Calculated properties

DFT-PBEsol run on WAl4 (Cm), compare: mixture finished: GGA-PBEsol bandgap E_g = 0.00 eV